First-principles data

We ran transition-state theory on r2SCAN on r2SCAN+rVV10 geometries on one N2 molecule in amorphous SiO2 of ordinary density, built by bond switching (remark: the same calculation in r2SCAN+rVV10 missed its lab check on average over such films; the glass is a bond-switching model; uncertain by an order of magnitude or more; this model of silica is too open, and so too permeable; in some cells the top is approximate, as no saddle converged) and found that its log10 of the permeability in mol/(m s Pa) (dilute gas, 25 °C, median over 5 cells) is -33.1, its log10 of the permeability in mol/(m s Pa) (dilute gas, 200 °C, median over 5 cells) is -26.6, its log10 of the permeability in mol/(m s Pa) (dilute gas, 400 °C, median over 5 cells) is -23.2 and its log10 of the permeability in mol/(m s Pa) (dilute gas, 900 °C, median over 5 cells) is -19.6.

We ran PBEsol on HSE06 geometries on the vacancy–vacancy complex (V_La–V_O) in hexagonal La2O3 (charge -2, spin 1/2, on the O site with 4 La at a mean 2.39 Å, about Cs symmetry, nucleus: La with 6 O at 2.31 to 2.83 Å, with the most spin) (remark: the isotropic part lacks core polarization) and found that its isotropic ¹³⁹La hyperfine coupling a is 403 MHz and its axial ¹³⁹La hyperfine coupling b (A∥ = a + 2b) is 8.33 MHz.

When the initial uptake of tricarbonyl(trimethylenemethane)ruthenium after the inhibitor (dimethylamino)trimethylsilane (100 Pa; a layer with a one-molecule gap in each cell wherever it stays) on Mo native oxide (a-MoO3 model, OH density 4.1 nm⁻²) versus a-SiO2 (OH density 4.1 nm⁻²) (precursor pressure at the surface 10 Pa) is calculated with transition-state theory on r2SCAN+rVV10 (no better than guessing on published processes) (remark: this method missed its lab check on sticking probabilities; first steps on ideal surfaces, not a film's selectivity; one patch of a glass that a learned potential made; the limits are for a further step that takes 1 s or no time; the reference surface relaxed to a lower form; the slab has a lower form; this approach missed its lab check on selectivity; uptake on SiO2 is rough; uptake on oxidised Mo is rough), the lower limit of log10 of the uptake rate on oxidised Mo over that on SiO2 (150 °C) is 10.7 and the upper limit of log10 of the uptake rate on oxidised Mo over that on SiO2 (150 °C) is 14.8.

When a P atom (bonded to 3 H, and to Ru of the surface) of intact adsorbed PH3 on Ru(0001) with 1 ML of H in fcc sites (coverage 0.99 × 10¹⁴ cm⁻²) is calculated with PBEsol ΔSCF on r2SCAN+rVV10 geometries (remark: its lab check passed, but had no case like this), the core-level P 2p3/2 binding energy (from the Fermi level, calibrated to one measured line) is 131.00 eV.

We ran RPBE//rev-vdW-DF2 on Ti(N(CH3)2)Cl2 adsorbed on Si/Ti-terminated C54-TiSi2(131) (axes a < b < c) (remark: the same calculation in rev-vdW-DF2 missed its lab check) and found that its formation energy (against Ti(s), CH4(g), NH3(g), HCl(g) and H2(g)) is -2.85 eV.

When Sb on In's site in zinc-blende InAs (space group F-43m) (charge +2, no free-carrier scattering) is calculated with HSE06 (partly with r2SCAN force constants) + T-matrix and Boltzmann transport (remark: the same calculation in r2SCAN missed its lab check on dopants that give free carriers; the defect's scattering is probably a little low), the threshold defect concentration (lowering the lattice thermal conductivity at 300 K by 10%) is 3.9e+19 cm⁻³ and the threshold defect concentration (lowering the lattice thermal conductivity at 300 K by 50%) is 8.6e+20 cm⁻³.

When the gas-phase ion-pair formation e⁻ + TMCTS → C3H13O4Si4⁺ (SMILES C[SiH]1O[SiH]O[SiH](C)O[SiH](C)O1) (rearranged) + CH3⁻ + e⁻ (parent molecule: 2,4,6,8-tetramethylcyclotetrasiloxane) is calculated with PBE0-D3(BJ)//ωB97X-D3(BJ) (remark: not checked against measurements), the thermochemical threshold energy at 0 K is 9.55 eV.

We ran r2SCAN+rVV10 on rev-vdW-DF2 geometries on an ordered monolayer of the phosphonic acid C6H6F9O3P (R-PO(OH)2 → RPO3H* + H*, R = 1H,1H,2H,2H-perfluorohexyl, H* on a surface anion) on bare monoclinic HfO2(-111) (remark: not checked against measurements; a small difference, which magnifies errors; at one density or more, protons moved, so the layer isn't quite the equation's product) and found that its reaction energy per added molecule (on going from 2.29 to 3.44 per nm², negative if favourable) is -2.9 eV.

When PtSi (Pnma) is measured, the work function is 5.4 eV (300 K). We ran optB88-vdW//rev-vdW-DF2 on a (100)-oriented orthorhombic PtSi surface (space group Pnma) (outer planes as cut: Si/Pt2/Si/Si at depths of 0.0/1.0/2.0/2.8 Å, axes: 5.7 × 3.6 × 6.0 Å) (remark: not checked against measurements) and found that its work function is 5.2 eV.

We ran DFT-r2SCAN on Ru at the Σ5 (210)[001] symmetric tilt grain boundary of Cu (fcc) (substitutional solute on the Cu site, 3.5 atoms nm⁻²) (remark: the functionals differ on the solute's moment) and found that its magnetic moment of the Ru solute is 1.04 μB.

We ran rev-vdW-DF2//r2SCAN+rVV10 on the reaction GeCl2(g) → GeCl2* (addition to dangling bonds; the Ge atom bridges the two sites) at the two atoms of the upper terrace's last dimer (bare Si and bare Si) on clean Si(001)-2×1 with rebonded SB steps (4.73 nm² cell) (remark: not checked against measurements; other bonds change too; the steps were kept buckled, though a level form with spins is lower in some methods) and found that its reaction energy (from the separated reactants to the product) is -1.36 eV.

When adsorbed HfBr4 on bare Co(0001) (intact molecule, surface coverage 1.19 nm^-2) is calculated with rev-vdW-DF2 (remark: the same calculation in r2SCAN+rVV10 missed its lab check), the adsorption energy (negative if bound) is -2.61 eV.